Computed values

formula, symmetry, theory, result
cubic BRu6Ta2, Fm-3m, "Eliashberg theory (on r2SCAN's linear response, with PBEsol's spin-orbit correction)", "Sommerfeld coefficient γ in r2SCAN, with any correction for spin-orbit coupling 18.45 mJ/(mol K²); superconducting temperature by anisotropic Eliashberg theory in r2SCAN, with any correction for spin-orbit coupling 1.0 K; electron-phonon coupling λ in r2SCAN, with any correction for spin-orbit coupling 0.41; superconducting temperature by isotropic Eliashberg theory in r2SCAN, with any correction for spin-orbit coupling 0.5 K; London penetration depth without defects in r2SCAN, with any correction for spin-orbit coupling 50 nm; coherence length without defects in r2SCAN, with any correction for spin-orbit coupling 820 nm"
orthorhombic NbPd2 (0 0 1) surface, Immm, DFT (r2SCAN), work function 4.74 eV
orthorhombic Ga2SrTe4, Cccm, DFT (r2SCAN), lattice thermal conductivity along a at 300 K by the Boltzmann equation in r2SCAN 2.34 W/(m K); lattice thermal conductivity along b at 300 K by the Boltzmann equation in r2SCAN 1.13 W/(m K); lattice thermal conductivity along c at 300 K by the Boltzmann equation in r2SCAN 1.16 W/(m K); free path beyond which half of the heat is carried at 300 K by the Boltzmann equation in r2SCAN 21.0 nm; mean lattice thermal conductivity with one isotope of each element at 300 K by the Boltzmann equation in r2SCAN 1.57 W/(m K); share of the heat-carrying phonons' scattering that is by four-phonon collisions at 300 K by the Boltzmann equation in r2SCAN 9.1 %
Sc4Bi2O, I4/mmm, DFT (r2SCAN), energy of formation -1.36 eV per atom